Calculated properties

| Compound | Case | Functional | Remark | one third of the trace of the optical dielectric tensor |
|---|---|---|---|---|
| charge-compensated Sc-doped tetragonal ZrO2 (P42/nmc) with Sc on 6.25% of cation sites and vacancies on 1.56% of O sites | in-plane lattice fixed to the polar phase's (001) plane at -2% biaxial strain, most stable orientation of this phase, one Zr30Sc2O63 special quasirandom structure | DFT (PBEsol) | not checked against measurements | 5.56 |
| monoclinic Hf0.5Zr0.5O2, space group P21/c, doped with zinc (3.12% of cation sites) and containing 1.56% compensating oxygen vacancies | zero external stress, random alloy modelled by one Zr16Hf15ZnO63 SQS | DFT (PBEsol) | not checked against measurements | 5.09 |
| charge-compensated Sb-doped tetragonal Hf0.5Zr0.5O2 (P42/nmc) with Sb on 6.25% of cation sites and vacancies on 1.56% of O sites | zero external stress, random alloy modelled by one Hf15Zr15Sb2O63 SQS | r2SCAN+rVV10 | not checked against measurements; the tetragonal cell is distorted, and is tetragonal only on average | 5.00 |
| charge-compensated Y-doped tetragonal Hf0.5Zr0.5O2 (P42/nmc) with Y on 6.25% of cation sites and vacancies on 1.56% of O sites | in-plane lattice fixed to the polar phase's (001) plane at +3% biaxial strain, most stable orientation of this phase, one Hf15Zr15Y2O63 special quasirandom structure | DFT-LDA | not checked against measurements; the tetragonal cell is distorted, and is tetragonal only on average | 5.08 |
| t-HfO2 (P42/nmc) | +3% biaxial strain relative to the polar phase's (101) plane, lowest-energy orientation for this phase | DFT-LDA | not checked against measurements; the tetragonal cell is distorted, and is tetragonal only on average | 5.11 |
| polar orthorhombic (Pca21) HfO2 with Y on 12.5% of the cation sites and Ta on 12.5% of the cation sites | stress-free, one quasi-random Hf24Y4Ta4O64 cell | r2SCAN meta-GGA | not checked against measurements | 4.75 |
| monoclinic HfO2, space group P21/c, doped with erbium (18.8% of cation sites) and containing 4.69% compensating oxygen vacancies | zero external stress, random alloy modelled by one Hf26Er6O61 SQS | r2SCAN meta-GGA | not checked against measurements | 4.37 |
| charge-compensated Pr-doped tetragonal ZrO2 (P42/nmc) with Pr on 6.25% of cation sites and vacancies on 1.56% of O sites | zero external stress, random alloy modelled by one Zr30Pr2O63 SQS | r2SCAN meta-GGA | not checked against measurements | 5.01 |
| tetragonal (P42/nmc) ZrO2 with Ti on 3.12% of the cation sites | stress-free, one quasi-random Zr31TiO64 cell | DFT-LDA | not checked against measurements | 5.64 |
| polar orthorhombic (Pca21) ZrO2 with Mg on 3.12% of the cation sites and W on 3.12% of the cation sites | zero external stress, random alloy modelled by one Zr30MgWO64 SQS | HSE06 hybrid DFT | not checked against measurements | 4.69 |
| tetragonal P42/nmc Hf0.5Zr0.5O2 co-doped with Y on 3.12% of cation sites and H on 1.56% of anion sites | zero external stress, random alloy modelled by one Zr16Hf15YO63H SQS | HSE06 hybrid DFT | not checked against measurements | 4.59 |
| tetragonal (P42/nmc) HfO2 with Si on 12.5% of the cation sites | stress-free, one quasi-random Hf28Si4O64 cell | r2SCAN meta-GGA | not checked against measurements; the tetragonal cell is distorted, and is tetragonal only on average; the cell is held, and may deform if free | 4.49 |
| charge-compensated La-doped tetragonal ZrO2 (P42/nmc) with La on 12.5% of cation sites and vacancies on 3.12% of O sites | in-plane lattice fixed to the polar phase's (001) plane at +2% biaxial strain, most stable orientation of this phase, one Zr28La4O62 special quasirandom structure | r2SCAN+rVV10 | not checked against measurements; the tetragonal cell is distorted, and is tetragonal only on average | 4.92 |
| monoclinic (P21/c) Hf0.5Zr0.5O2 with La on 6.25% of the cation sites, Ge on 3.12% of the cation sites and compensating vacancies on 1.56% of the O sites | stress-free, one quasi-random Zr15Hf14La2GeO63 cell | r2SCAN meta-GGA | not checked against measurements | 4.67 |
| Sn-doped monoclinic HfO2 (P21/c) with 12.5% of cation sites substituted | zero external stress, random alloy modelled by one Hf28Sn4O64 SQS | DFT-LDA | not checked against measurements | 4.98 |
| Hf0.5Zr0.5O2:V,N (P21/c monoclinic) with 6.25% cation-site V and 3.12% anion-site N | zero external stress, random alloy modelled by one Hf15Zr15V2O62N2 SQS | r2SCAN meta-GGA | not checked against measurements | 4.89 |
| tetragonal (P42/nmc) ZrO2 with Mg on 9.38% of the cation sites and compensating vacancies on 4.69% of the O sites | stress-free, one quasi-random Zr29Mg3O61 cell | HSE06 hybrid DFT | not checked against measurements; the tetragonal cell is distorted, and is tetragonal only on average | 4.53 |
| tetragonal P42/nmc phase of HfO2 with Al (12.5% of cation sites) and Ce (6.25% of cation sites), charge-balanced by vacancies on 3.12% of the O sublattice | zero external stress, random alloy modelled by one Hf26Al4Ce2O62 SQS | r2SCAN+rVV10 | not checked against measurements; the tetragonal cell is distorted, and is tetragonal only on average | 4.64 |
| tetragonal (P42/nmc) HfO2 with In on 3.12% of the cation sites and Ta on 3.12% of the cation sites | stress-free, one quasi-random Hf30InTaO64 cell | DFT (PBEsol) | not checked against measurements; the tetragonal cell is distorted, and is tetragonal only on average; the cell is held, and may deform if free; the atoms moved further after the cell was relaxed, which leaves some stress | 5.16 |
| Si-Sn co-doped m-HfO2 (P21/c), 3.12 cat% Si and 3.12 cat% Sn | zero external stress, random alloy modelled by one Hf30SiSnO64 SQS | DFT (PBEsol) | not checked against measurements | 4.91 |
| layer-doped Pca21 HfO2 (Al cation fraction 6.25%, adjacent cation planes parallel to the ab plane filled in succession, charge compensated by vacancies on 1.56% of the O sublattice) | fully relaxed Hf30Al2O63 supercell | r2SCAN meta-GGA | not checked against measurements | 4.59 |
| tetragonal (P42/nmc) Hf0.5Zr0.5O2 with Ga on 3.12% of the cation sites and Ta on 3.12% of the cation sites | stress-free, one quasi-random Hf15Zr15GaTaO64 cell | HSE06 hybrid DFT | not checked against measurements | 4.59 |
| charge-compensated Cd-doped tetragonal Hf0.5Zr0.5O2 (P42/nmc) with Cd on 6.25% of cation sites and vacancies on 3.12% of O sites | zero external stress, random alloy modelled by one Hf15Zr15Cd2O62 SQS | r2SCAN meta-GGA | not checked against measurements; the tetragonal cell is distorted, and is tetragonal only on average | 4.84 |
| charge-compensated Cr-doped tetragonal Hf0.5Zr0.5O2 (P42/nmc) with Cr on 12.5% of cation sites and vacancies on 3.12% of O sites | zero external stress, random alloy modelled by one Hf14Zr14Cr4O62 SQS | DFT-LDA | not checked against measurements; the tetragonal cell is distorted, and is tetragonal only on average | 5.68 |
| Si-doped t-Hf0.5Zr0.5O2 (P42/nmc) with 3.12% cation substitution and 1.56% of O sites vacant, the vacancies left uncompensated | zero external stress, random alloy modelled by one Zr16Hf15SiO63 SQS | r2SCAN+rVV10 | not checked against measurements | 5.07 |
| polar orthorhombic (Pca21) ZrO2 with Gd on 3.12% of the cation sites, Sc on 3.12% of the cation sites and compensating vacancies on 1.56% of the O sites | stress-free, one quasi-random Zr30GdScO63 cell | r2SCAN+rVV10 | not checked against measurements | 4.99 |
| P42/nmc tetragonal HfO2 containing 12.5% scandium and 12.5% tantalum on the metal sites | zero external stress, random alloy modelled by one Hf24Sc4Ta4O64 SQS | r2SCAN+rVV10 | not checked against measurements; the tetragonal cell is distorted, and is tetragonal only on average | 4.82 |
| tetragonal (P42/nmc) Hf0.5Zr0.5O2 with Ge on 6.25% of the cation sites | clamped to the polar phase's (001) plane at +1% biaxial strain, in its own lowest orientation, one quasi-random Hf15Zr15Ge2O64 cell | r2SCAN+rVV10 | not checked against measurements; the tetragonal cell is distorted, and is tetragonal only on average | 4.79 |
| charge-compensated La-doped tetragonal Hf0.5Zr0.5O2 (P42/nmc) with La on 12.5% of cation sites and vacancies on 3.12% of O sites | in-plane lattice fixed to the polar phase's (111) plane at +2% biaxial strain, most stable orientation of this phase, one Hf14Zr14La4O62 special quasirandom structure | r2SCAN meta-GGA | not checked against measurements; the tetragonal cell is distorted, and is tetragonal only on average | 4.77 |
| 12.5 cation% Ce-substituted m-phase HfO2 (P21/c) with sequential dopant filling of contiguous cation layers stacked along the a direction of the polar phase | fully relaxed Hf28Ce4O64 supercell | DFT-LDA | not checked against measurements | 5.32 |
| P42/nmc tetragonal Hf0.5Zr0.5O2 containing 3.12% lanthanum and 3.12% tantalum on the metal sites | zero external stress, random alloy modelled by one Hf15Zr15LaTaO64 SQS | r2SCAN+rVV10 | not checked against measurements | 4.94 |
| charge-compensated La-doped tetragonal HfO2 (P42/nmc) with La on 12.5% of cation sites and vacancies on 3.12% of O sites | in-plane lattice fixed to the polar phase's (001) plane at -2% biaxial strain, most stable orientation of this phase, one Hf28La4O62 special quasirandom structure | DFT-LDA | not checked against measurements; the tetragonal cell is distorted, and is tetragonal only on average | 5.13 |